MACE-MPA-0 (machine-learned potential) run on trigonal In4TeSe2S [P3m1], neutral selenium monovacancy (V_Se) (site 1 of 2), 32-atom cell, from the pure elements (remark: doubtful: it includes the strain energy of another functional's geometry) finished: energy of formation = 2.14 eV
DFT-PBEsol run on trigonal GaIn2As2Sb [P3m1], neutral indium monovacancy (V_In) (next to 4 As), 24-atom cell, from the pure elements (remark: doubtful: it includes the strain energy of another functional's geometry) finished: energy of formation = 3.26 eV
MACE-MPA-0 (machine-learned potential) run on trigonal AlGaN2 [P3m1], neutral gallium monovacancy (V_Ga), 36-atom cell, from the pure elements finished: energy of formation = 6.25 eV
r2SCAN+rVV10 run on trigonal Sn2TiSSe5 [P3m1], neutral titanium monovacancy (V_Ti), 36-atom cell, from the pure elements (remark: doubtful: it includes the strain energy of another functional's geometry) finished: energy of formation = 6.00 eV